First-principles data

harmonic transition-state theory on optB88-vdW//rev-vdW-DF2 gives CH3CH2I* → C2H5* + I* on Ru(0001) precovered with 2.0 CH2CHCHCH2/nm² (1.02 nm² cell) (remark: the same calculation in rev-vdW-DF2 missed its lab check on clean surfaces' barriers; the barrier may be too low, as DFT didn't follow the whole path; any barrier to entering the layer is left out) a log10(s_r) at 300 °C, with s_r the reactive sticking coefficient without blocking by the layer of 0.0.
harmonic transition-state theory on r2SCAN+rVV10//rev-vdW-DF2 predicts that HCOOH* → COOH* + H* on Ir(111) precovered with 3.9 CO/nm² (1.03 nm² cell) (remark: the same calculation in rev-vdW-DF2 missed its lab check on clean surfaces' barriers; any barrier to entering the layer is left out) has a log10(s_r) at 300 °C, with s_r the reactive sticking coefficient without blocking by the layer of -2.5.
harmonic transition-state theory on optB88-vdW//rev-vdW-DF2 gives the loss of one H atom from adsorbed SiH4 to the Mo(110) surface, leaving SiH3* and H*, at an iodine precoverage of 6.2 atoms per nm² (1.12 nm² cell) (remark: the same calculation in rev-vdW-DF2 missed its lab check on clean surfaces' barriers; any barrier to entering the layer is left out; the saddle is mainly another motion than the bond's breaking) a log10(s_r) at 300 °C, with s_r the reactive sticking coefficient without blocking by the layer of -2.7.
harmonic transition-state theory on rev-vdW-DF2 predicts that the reaction Rh(MeCp)(chd)* → Rh(MeCp)* + chd* on Rh(211) precovered with 7.9 O per nm² (1.78 nm² cell, chd: 1,3-cyclohexadiene) (remark: this method missed its lab check on clean surfaces' barriers; the barrier may be too high, as the path starts above the reactants' lowest state; the surface itself rearranges; the layer rearranges into a higher form than its reference, and a lower one may exist; may be too fast, as any rise to the separated fragments isn't counted) has a log10(s_r) at 300 °C, with s_r the reactive sticking coefficient without blocking by the layer of -4.5.